DFT results

Task: estimate the r²SCAN+rVV10//rev-vdW-DF2 result for the dissociation of Al(iPr-AMD)(CH₃)₂* into Al(CH₃)₂* and iPr-AMD* on the Al/Ni-terminated NiAl(110) surface (iPr-amd: N,N'-diisopropylacetamidinate) (remark: the same calculation in rev-vdW-DF2 missed its lab check).
Answer: intrinsic activation energy of the surface step, from the adsorbed reactant 0.04 eV and TS energy vs. gas-phase reactant -0.83 eV

Task: estimate the r²SCAN+rVV10//rev-vdW-DF2 result for SiHI(a) → SiI(a) + H(a) on the Cu(111) facet (remark: the same calculation in rev-vdW-DF2 missed its lab check).
Answer: intrinsic activation energy of the surface step, from the adsorbed reactant 0.42 eV

Q: What does r²SCAN+rVV10//rev-vdW-DF2 give for the reaction CHCCHC* → CCHC* + CH* on Ni(111) (remark: the same calculation in rev-vdW-DF2 missed its lab check)?
A: The intrinsic activation energy of the surface step, from the adsorbed reactant is 1.41 eV.

Task: estimate the rev-vdW-DF2 result for the formation of adsorbed EtCp and SiCl from adsorbed cyclo[C(CH₂CH₃)(SiCl)CHCHCHCH] on silicon-terminated IrSi(011) (axis convention b < a < c) (remark: this method missed its lab check).
Answer: intrinsic activation energy of the surface step, from the adsorbed reactant 0.52 eV